Simulation summary

Crystal; System; Functional; Remark; Result
baddeleyite-type HfO2; La_Hf–Ba_Hf center; DFT-HSE06; "the host may rearrange around Ba_Hf–La_Hf(-1); the host may rearrange around Ba_Hf(0)"; binding energy of the complex (positive if bound) for Ba_Hf× + La_Hf′ -> (Ba_Hf–La_Hf)′ 0.25 eV
m-ZrO2; Ta_Zr–C_O center; DFT-r2SCAN; the host may rearrange around C_O(+4); binding energy of the complex (positive if bound) for C_O•••• + Ta_Zr• -> (C_O–Ta_Zr)••••• -0.25 eV
alpha-quartz SiO2; F_i–Sn_Si center; PBE0; "Sn_Si–F_i can rearrange into a lower defect; F_i can rearrange into a lower defect"; binding energy of the complex (positive if bound) for Sn_Si× + F_i× -> (Sn_Si–F_i)× 0.50 eV